Calculated properties

1. Pca2₁ ZrO2 with 6.25% Nd on cation sites, compensated by vacancies on 1.56% of O sites, film orientation (001), 0% biaxial strain, Zr30Nd2O63 simulation cell, one quasi-random structure: PBEsol (remark: not checked against measurements) lattice constant a 5.279 Å, lattice constant b 5.073 Å, lattice constant c 5.110 Å
2. rutile TiO2 with 2 Ti replaced by Sc and 1 by Mo in a supercell of 16 formula units, most stable configuration found, relaxed to zero stress, Fmm2, undistorted rutile cell axes a ≤ b: r²SCAN+rVV10 (remark: not checked against measurements; the rutile cell can't hold a distortion that may lower it; functionals give different space groups) lattice constant a 4.617 Å, lattice constant b 4.617 Å, lattice constant c 2.983 Å, volume per formula unit 31.80 Å³, largest deviation of a cell angle from 90° 0.2 degrees